Compound, Space group, Case, Theory, Result, observed
WSb11As12Te36, Pm, -, r²SCAN+rVV10, magnetic moment 0.00 μB per atom, -
B₂InLuO₆, "R3̄, #148", "neutral vacancy on the oxygen sublattice (V(O)), O-rich", r²SCAN, formation energy 6.08 eV, -
magnesium sulphide, "P6₃/mmc, #194", -, HSE, calculated least direct gap 4.00 eV; density 2.22 g/cm³; energy above competing phases 38 meV/atom, "MgS (cubic, Fm-3m): density = 2.68 g/cm³ (298 K)"
In3AlN4H2Cl2, P21/m, -, HSE06+D3, volume 13.8 Å³ per atom, -
RaS₄Se₃, "P3, #143", -, r²SCAN+rVV10, magnetic moment 0.00 μB per atom, -
Fe3Co8Si5, Pm-3m, (111) surface, r²SCAN, surface energy 2.47 J/m², -
ordered Cd₀.₇₅Zn₀.₂₅O, "Pmn2₁, #31", -, r²SCAN, shear modulus 44 GPa; Young's modulus 118 GPa, -
Al₃Ba₆IrLa₂O₁₅, "Cmc2₁, #36", -, r²SCAN, density 6.32 g/cm³; energy above competing phases -4 meV/atom; cohesive energy 6.02 eV/atom, -